At the r2SCAN level, CaHf15O31 (space group P1) shows an electronic permittivity of 4.42, a lowest optical vibration at Γ of 82 cm⁻¹, a highest vibration at Γ, with the longitudinal shift of 808 cm⁻¹ and a mean frequency of the polar vibrations of 261 cm⁻¹.
According to r2SCANh, nitronium tetranitratoaurate (space group P2$_{1}$/c, No. 14) has an electronic permittivity of 2.66, a lowest optical vibration at Γ of 40 cm⁻¹ and a highest vibration at Γ, with the longitudinal shift of 2478 cm⁻¹.
According to B3LYP, BaTeO3 (space group P21/m) has an electronic permittivity of 3.33, a lowest optical vibration at Γ of 30 cm⁻¹ and a highest vibration at Γ, with the longitudinal shift of 754 cm⁻¹.
At the r2SCAN level, BaAg$_{2}$SiS$_{4}$ (space group I222, No. 23) shows an electronic permittivity of 5.74.